Calculated properties

formula	case	theory	remark	log10 of the forward rate constant in s⁻¹ (200 °C)	log10 of the forward rate constant in s⁻¹ (300 °C)	log10 of the forward rate constant in s⁻¹ (400 °C)	log10 of the backward rate constant in s⁻¹ (300 °C, per site at unit coverages)
the reaction SiH* → H* + Si* on Mo(110) precovered with 7.1 SiCl per nm²	1.12 nm² cell	harmonic transition-state theory on optB88-vdW//rev-vdW-DF2	the same calculation in rev-vdW-DF2 missed its lab check on clean surfaces' barriers; the barrier may be far too high, as the top wasn't joined to the reactant; no saddle, as the path falls straight to the products	-5.9	-2.6	-0.2	3.6